Simulation summary

formula	symmetry	system	functional	remark	result	experiment
potassium lanthanum titanium oxide (KLaTi2O6)	Pmm2	-	GGA-PBE	doubtful	conduction-band effective mass 0.63 m₀	-
zirconium nickel platinum germanide (Zr2NiPtGe2)	P-4m2	SL with (m, n) = (1, 1)	PET-OMat-S (machine-learned potential)	-	ΔH_f -0.88 eV per atom	-
4H-ZnSe	P63mc	-	PBE0	-	computed electronic band gap 2.98 eV	ZnSe (phase not stated): band gap 2.82 eV (direct, low temperature)
BiYO2Cl2	P2_1/m	SL with (m, n) = (2, 2)	LDA	-	conduction-band effective mass 0.77 m₀	-